Within r2SCAN+rVV10, diamond(111), with one H on each top C atom, after adsorbing 18.3 O per nm² (simulation cell with a 0.88 nm² cross-section parallel to the surface) is found to have a mean Bader net atomic charge of added oxygen atoms bonded to 1 carbon and 1 hydrogen of -1.16 e, a mean C–O bond length for added O bonded to 1 C and 1 H of 1.417 Å and a mean oxygen–hydrogen bond length for newly added oxygen bonded to 1 carbon and 1 hydrogen of 0.993 Å.
An In atom (bonded to 5 O; 2.55 Å from the defect) at interstitial H (charge +1; as a hydroxyl; nearest metals Ga at 2.4 Å, Ga at 2.5 Å, In at 2.6 Å, In at 2.6 Å and In at 2.7 Å) in In-Ga-O in the amorphous phase (In:Ga at. ratio 1:1) was studied in HSE06 on r2SCAN geometries (remark: such values missed their lab check, which had only other elements; a learned potential made the glass), where its indium-115 quadrupolar coupling C_Q equals 328 MHz.
the reaction RuO(EtCp)* → RuO* + (EtCp)* on Ru(10-11) was studied in r2SCAN+rVV10//rev-vdW-DF2 (remark: the same calculation in rev-vdW-DF2 missed its lab check; DFT didn't follow the whole path), where its activation barrier relative to the adsorbed reactant equals 1.20 eV.
a single interstitial Ni atom in a-MgAl2O4 (total cell charge -1, mean over cells of the lowest-energy site) was studied in r2SCAN (remark: this method missed its lab check; a learned potential made the glass), where its nearest-neighbour distance from Ni equals 2.09 Å.
A Zn atom (neighbours O at 1.95, 1.98 and 1.99 Å; H at 1.67 Å; nearest metal Zn at 3.00 Å; 1.67 Å from the defect) at an O vacancy holding one H (charge +1; as H on metal; the missing O was bonded to 1 In and 3 Zn; nearest metals Zn at 1.9 Å, Zn at 2.0 Å, In at 2.3 Å, Zn at 2.6 Å and Zn at 3.4 Å) in In-Zn-O in the amorphous phase (In:Zn at. ratio 1:2) was studied in HSE06 on r2SCAN geometries (remark: such values missed their lab check; a learned potential made the glass), where its ⁶⁷Zn NQCC (C_Q) equals -7.9 MHz and its electric field gradient asymmetry parameter equals 0.44.
An H atom (of a hydroxyl; nearest O at 0.988 and 2.84 Å; its O has Ga at 1.87 Å (which has 4 O), Ga at 1.91 Å (4 O); H at 1.53 Å) at two interstitial H from a split H2 (charge 0; as one H on metal and a hydroxyl; the metals nearest to either H are Ga at 1.6 Å, Ga at 2.4 Å, Ga at 2.5 Å, Zn at 2.8 Å and Ga at 3.0 Å) in Ga-Zn-O in the amorphous phase (Ga:Zn at. ratio 5:1) was studied in r2SCAN (remark: such values missed their lab check, which had only other elements; a learned potential made the glass), where its C_Q(²H) equals 0.234 MHz and its electric field gradient asymmetry parameter equals 0.12.
Within r2SCAN+rVV10, a gain peak (mostly the wag of CH2 bonded to C and N) in the infrared difference spectrum (after less before, reacting groups only, field normal to the surface, 20 cm-1 line width) of the step O-H* + (O)2Hf(NEtMe)2* → (O)3Hf(NEtMe)* + HNEtMe (earlier: Hf(NEtMe)4 binds at O-H and loses NEtMe as HNEtMe, then the grafted group loses NEtMe as HNEtMe to another O-H) on a-SiO2 (4.1 OH/nm²) (cell covering 1.5 square nanometres) (remark: such values missed their lab check in r2SCAN+rVV10; one small patch, and a learned potential made the glass; the product may have lower forms) is found to have a harmonic normal-mode frequency of 1380 cm^-1.
Within r2SCAN with a full core hole, an O atom (of a hydroxyl; neighbours Ga at 1.94 Å (which has 4 O), In at 2.29 Å (5 O), In at 2.35 Å (6 O); H at 0.978 Å; 0.98 Å from the defect) at interstitial H (charge +1; as a hydroxyl; nearest metals Ga at 2.4 Å, In at 2.6 Å, In at 2.7 Å, In at 3.4 Å and In at 3.6 Å) in In-Ga-O in the amorphous phase (In:Ga at. ratio 3:1) (broadened by 1 eV, energy scale aligned to the experimental peak of ZnO) (remark: not checked against measurements; a learned potential made the glass) is found to have an O K-edge XAS peak cross-section (1st of 3 peaks) of 1.89 Mb, a cross section at the 2nd of 3 maxima in the O K-edge NEXAFS of 0.86 Mb and an absolute height of the 3rd of 3 oxygen K-edge absorption peaks of 0.44 Mb.
Within r2SCAN+rVV10, polar orthorhombic Hf0.5Zr0.5O2 (space group Pca2_1) with 3.12% of the cations replaced by Ca and 3.12% by W (cell and ions relaxed to zero stress, single Hf15Zr15CaWO64 SQS cell) is found to have an average volume per cation of 33.59 Å3 and an average anion off-centring along the polar direction, relative to the fluorite sites of 0.284 Å.
Within r2SCAN+rVV10, a freestanding ZrO2 membrane with (110) faces and 12 cation layers, derived from the tetragonal P42/nmc polymorph (3.6 x 3.6 x 5.2 Å reference cell for hkl, uncovered surfaces) (remark: not checked against measurements; it may have no barrier to the lower form; only metastable) is found to have an E_rel with respect to the lowest minimum located for this film of 78 meV per cation.
Within r2SCAN+rVV10, the band of the skeletal bend at N bonded to two C and two Ir (mixed with the skeletal bend at Ir bonded to 9 Ir and N; the 3rd highest in wavenumber of 3 such; one mode per cell) at the reacting site after the step Hf(NMe2)4 → Hf(NMe2)3* + NMe2* on bare Ir(111) (1.0 nm² cell) (remark: the product may have lower forms) is found to have a weight of the assigned motion in the band of 48 %.
Within rev-vdW-DF2, CH2CCH adsorbed on the (110) facet of tetragonal-phase MoSi2 terminated by molybdenum and silicon is found to have a smallest bond length between C of the adsorbate and Si of the surface of 1.85 Å, a smallest bond length between C of the adsorbate and Mo of the surface of 2.24 Å, a longest C–H bond in the adsorbed species of 1.10 Å and a r(C–C) within the adsorbate of 1.42 Å.